When La4P3N (Pm-3m) is calculated with DFT (PBE) (remark: doubtful: the cell and its end members may not have kept one structure), the formation energy referenced to the Fm-3m phases of LaN and LaP is 177.5 meV per atom.